We ran HSE06 on r²SCAN+rVV10 geometries on antipolar orthorhombic (Pbca) HfO2 with Gd on 12.5% of the cation sites and Nb on 12.5% of the cation sites (stress-free, one quasi-random Hf24Gd4Nb4O64 cell) (remark: not checked against measurements) and found that its ΔE relative to the polar Pca2_1 phase is -5.4 meV per formula unit.
We ran HSE06 on r²SCAN geometries on Ge-substituted β-Ga2O3 (C2/m, Ge on Ga sites, Ge/(Ge+Ga) = 8.33 at.%, 3.2×10²¹ cm⁻³) (ordered neutral dopants, site CN = 4 (O neighbors), undoped-host lattice (r2SCAN), site sym. m, w/o SOC) (remark: not checked against measurements) and found that its calculated Eg (undoped host) is 4.151 eV.
We ran r²SCAN ΔSCF on r²SCAN+rVV10 geometries on a C atom (bonded to 2 H, C and Al, and to Ti of the surface) of intact adsorbed AlEt3 on clean C54 TiSi2(001) surface (coverage = 0.64/nm2) (remark: not checked against measurements; the thin slab distorts; the surface is metastable, as it has a lower form) and found that its core-level C 1s binding-energy shift (relative to C bonded to 2 H, C and Al in gaseous AlEt3, after adding the adsorbate-free surface's work function) is -1.53 eV, its initial-state part of the C 1s shift (relative to C bonded to 2 H, C and Al in gaseous AlEt3, after adding the adsorbate-free surface's work function) is 0.98 eV and its final-state (screening) part of the C 1s shift (relative to C bonded to 2 H, C and Al in gaseous AlEt3, after adding the adsorbate-free surface's work function) is -2.51 eV.
We ran PBE0-D3(BJ)//ωB97X-D3(BJ) on the gas-phase dissociative electron attachment e⁻ + Me2NNH2 → (CH3)2NNH + H⁻ (parent molecule: 1,1-dimethylhydrazine) (remark: not checked against measurements) and found that its thermodynamic threshold energy at 0 K is 2.63 eV.
We ran HSE on monoclinic (P21/c) ZrO2 with Gd on 12.5% of the cation sites and compensating vacancies on 3.12% of the O sites (stress-free, one quasi-random Zr28Gd4O62 cell) (remark: not checked against measurements) and found that its tr(ε∞)/3 is 4.39.
When Au on S's site in free-standing monolayer 2H-WS2 is calculated with HSE (remark: a lower bound, as the guest's own compounds aren't counted; not checked against measurements), the E_f (q = 0, W-rich, μ_Au = μ(fcc Au)) is 2.43 eV and the E_f (q = 0, S-rich, μ_Au = μ(fcc Au)) is 3.80 eV.
When the gas-phase dissociative ionization e⁻ + (SiH3)2O → SiH2(OSiH3) + H⁺ + 2 e⁻ is calculated with CCSD(T)//ωB97X-D3(BJ) (remark: not checked against measurements), the thermodynamic threshold energy at 0 K is 17.56 eV.
When the initial uptake of tetrakis(dimethylamido)hafnium after the inhibitor (dimethylamino)trimethylsilane (100 Pa; a full layer wherever it stays) on clean tungsten (110) versus OH-terminated amorphous TiO2 (4.1 OH/nm²) (precursor pressure of 10 Pa) is calculated with transition-state theory on r²SCAN+rVV10 (no better than guessing on published processes) (remark: this method missed its lab check on sticking probabilities; first steps on ideal surfaces, not a film's selectivity; one patch of a glass that a learned potential made; this approach missed its lab check on selectivity; uptake on TiO2 is rough; uptake on W(110) may be too high), the log10 of the uptake rate ratio of W(110) to TiO2 at 150 °C is 7.6, the log10 of the uptake rate ratio of W(110) to TiO2 at 250 °C is 6.0 and the log10 of the uptake rate ratio of W(110) to TiO2 at 350 °C is 4.9.
We ran r²SCAN on an O atom (of a hydroxyl; neighbours Ga at 1.94 Å (which has 4 O), Zn at 2.08 Å (4 O), Zn at 2.11 Å (4 O); H at 0.986 Å; 0.99 Å from the defect) at interstitial H (charge +1; as a hydroxyl; nearest metals Zn at 2.5 Å, Ga at 2.5 Å, Zn at 2.5 Å, Ga at 2.7 Å and Zn at 3.0 Å) in underdense amorphous InGaZnO4 of density 5.53 g/cm³ (remark: such values missed their lab check; a learned potential made the glass) and found that its NQCC C_Q for ¹⁷O is -5.34 MHz and its quadrupolar asymmetry is 0.60.
We ran rev-vdW-DF2 with HSE06 band edges on Cl on Ge's site in diamond-cubic Ge in Fd-3m (with the pure elements as reservoirs) (remark: an unsure finite-size correction; not converged with the cell's size; not checked against measurements) and found that its defect formation energy with EF halfway between the VBM and CBM is 1.36 eV and its thermodynamically stable charge state at EF = E_VBM + Eg/2 is -1 e.
We ran scalar-relativistic r²SCAN on a neutral As atom interacting with a neutral Hf atom in vacuum (lowest electronic state found, relative to the separated-atom limit) (remark: not checked against measurements; lacks spin-orbit coupling, which matters here) and found that its interatomic potential at 1 Å is 182.7 eV, its interatomic potential at 1.1 Å is 115.5 eV, its interatomic potential at 1.2 Å is 73.65 eV, its interatomic potential at 1.3 Å is 47.48 eV, its interatomic potential at 1.4 Å is 30.37 eV and its interatomic potential at 1.5 Å is 18.81 eV.
When the reaction O-H* + Hf(OtBu)4 → O-Hf(OtBu)3* + tBuOH (Hf(OtBu)4 = tetrakis(tert-butoxo)hafnium) at a full inhibitor layer of butylphosphonic acid (bound by BuPO3H2 + OH* → PC4H10O3* + H2O; 3.3 per nm²), less one molecule per cell, on amorphous HfO2 with 6.7 OH per nm² (1.19 nm² cell) is calculated with ωB97M-V//r²SCAN+rVV10 (remark: not checked against measurements; a surface atom is drawn up, over an unknown barrier; one patch of a glass that a learned potential made), the E(adsorbed products) − E(separated reactants) is -0.96 eV.